Computed values

compound; case; theory; remark; result
Si (001) 2x1 (clean surface); reaction SiHCl3(g) → SiCl3* + H* (dissociative adsorption) at facing atoms of two dimer rows (bare Si and bare Si), in-plane supercell area of 2.36 nm²; transition-state theory on rev-vdW-DF2//r2SCAN+rVV10; "r2SCAN+rVV10 missed its lab check on barriers; a bare dimer is flat rather than buckled in some state; a spin crossing wasn't calculated"; "log10 of the barrier-crossing rate in s⁻¹ per vacant site from the gas phase at 400 °C and 1 Torr -1.5; log10 of the barrier-crossing rate in s⁻¹ per vacant site from the gas phase at 600 °C and 1 Torr -0.6; log10 of the barrier-crossing rate in s⁻¹ per vacant site from the gas phase at 800 °C and 1 Torr 0.0; log10 of the barrier-crossing rate in s⁻¹ per vacant site from the gas phase at 1000 °C and 1 Torr 0.4; log10 of the rate constant (s⁻¹) for reaction from the adsorbed state at 400 °C 6.3; log10 of the rate constant (s⁻¹) for reaction from the adsorbed state at 600 °C 7.8"
gas-phase dissociative electron attachment e⁻ + MgCp(vinyl) → Mg(vinyl)⁻ + Cp; -; PBE0-D3(BJ)//ωB97X-D3(BJ); not checked against measurements; thermochemical threshold Eth(0 K) 2.57 eV
intermediate II of the aqueous-phase cleavage of Si–Ge in SiH(GeH3)(OH)–GeH3 (SiGe cluster) by OH⁻ together with N(CH3)4⁺; "3 further explicit waters, etchant at 1 mol/L, its parts already together, associative path; at this point: with the bond broken and a new group on the center"; ωB97M-V/SMD//B3LYP-D4; -; "central Si atomic charge (IAO) 1.28 e; leaving-germanium IAO charge -0.40 e"
β-Si3N4(0001) with 6.0 NH2 and 6.0 NH per nm²; "reaction N-Ta(NH2)(NMe2)3* + NH3 → N-Ta(NH2)2(NMe2)2* + HNMe2 (co-reactant's ligand exchange; following N-H* + Ta(NMe2)5 → N-Ta(NMe2)4* + HNMe2 and then N-Ta(NMe2)4* + NH3 → N-Ta(NH2)(NMe2)3* + HNMe2; the grafted Ta is bonded to one NH of the surface), 1.50 nm² cell"; transition-state theory on HSE06-D3(BJ)//r2SCAN+rVV10; r2SCAN+rVV10 missed its lab check on barriers; "log10 of the rate constant (s⁻¹) for reaction from the adsorbed state at 300 °C 6.6; log10 of the rate constant (s⁻¹) for reaction from the adsorbed state at 400 °C 7.6"
SiHCl3* dissociation into SiHCl2* and Cl* on Si-terminated TaSi2(10-12) with 7.9 preadsorbed Br atoms per nm²; in-plane cell area 1.53 nm²; harmonic transition-state theory on r2SCAN+rVV10//rev-vdW-DF2; "the same calculation in rev-vdW-DF2 missed its lab check on clean surfaces' barriers; the surface itself rearranges; the layer has a lower arrangement that the search missed; the layer rearranges into a higher form than its reference, and a lower one may exist; may include a further rebuilding of the surface; only an estimate, as no saddle converged"; "log10 of the forward rate constant in s⁻¹ at 200 °C -17.2; log10 of the forward rate constant in s⁻¹ at 300 °C -12.2; log10 of the forward rate constant in s⁻¹ at 400 °C -8.7"
non-crystalline Ga-Zn oxide of metal composition Ga:Zn = 1:1; "O atom (bonded to 2 Ga and 1 Zn; 3.55 Å from the defect) at interstitial H (charge -1; as a hydroxyl; nearest metals Zn at 2.2 Å, Ga at 2.5 Å, Zn at 2.5 Å, Zn at 2.7 Å and Ga at 3.0 Å)"; r2SCAN; "such values missed their lab check; a learned potential made the glass; metals trap two of the electrons"; "NQCC C_Q for ¹⁷O 5.44 MHz; asymmetry parameter η of the electric field gradient tensor 0.41"
Zn at the Σ9 (114)[1-10] symmetric tilt grain boundary in bcc W; one solute atom per 0.85 nm²; PBEsol; the same calculation in r2SCAN missed its lab check; segregation energy at the most stable site, relative to a substitutional site in bulk W (negative = favorable segregation) -0.86 eV
the reaction H2* → 2 H* on Ru(10-15) precovered with 14.8 H per nm²; 1.35 nm² cell; rev-vdW-DF2; "this method missed its lab check on clean surfaces' barriers; an adsorbed state may be short-lived; it may split as it lands; the layer has a lower arrangement that the search missed"; Ea from the adsorbed reactant 0.07 eV